Calculated properties

When the reaction O-H* + SiHCl3 → O-SiHCl2* + HCl on amorphous SiO2 with 4.1×10¹⁴ OH/cm² (1.45 nm² cell) is calculated with ωB97M-V//r2SCAN+rVV10 (remark: r2SCAN+rVV10 missed its lab check on barriers; one patch of a glass that a learned potential made; the adsorbed and transition states count from slightly different forms of the surface; the reference surface relaxed to a lower form; the slab has a lower form), the barrier height measured from the adsorbed state is 0.86 eV.